Calculated properties

crystal & case & method & remark & result \\
\hline
amorphous SiO2 surface with an OH density of 4.1 nm⁻² & reaction O-H* + Hf(MeCp)2Me2 → O-Hf(MeCp)2Me* + CH4 (Hf(MeCp)2Me2 = dimethylbis(methylcyclopentadienyl)hafnium), surface cell area 1.45 nm² & HSE06-D3(BJ)//r2SCAN+rVV10 & r2SCAN+rVV10 missed its lab check on barriers; one patch of a glass that a learned potential made; the slab has a lower form & E_a from the adsorbed state 0.64 eV; TS energy relative to separated reactants -0.59 eV \\
H-covered Si(111) & reaction BCl3(g) + H* → BCl2* + HCl(g) (exchange with a surface group; the two bonds swap partners) at a surface Si atom, 1.15 nm² cell & HSE06-D3(BJ)//r2SCAN+rVV10 with a CCSD(T) cluster correction & not checked against measurements & E_a (from the adsorbed state) 1.84 eV; E_TS relative to the separated reactants 1.53 eV; activation barrier for the reverse reaction, starting from the adsorbed products 1.19 eV; overall barrier for reaction and desorption, taken as the largest uphill energy difference from any earlier to any later state 1.84 eV \\
otherwise H-covered Si(001)-2×1, with one Ge atom just under the site & reaction SiHCl3(g) → SiHCl2* + Cl* (dissociative adsorption) at the two atoms of one dimer (bare Si and bare Si), 2.36 nm² cell & ωB97M-V//r2SCAN+rVV10 & r2SCAN+rVV10 missed its lab check on barriers & activation barrier from the adsorbed state 0.19 eV; transition state energy with respect to the isolated reactants -0.26 eV; reverse barrier 2.30 eV; max(E_j − E_i) over all states i and later states j of the reaction path 0.19 eV \\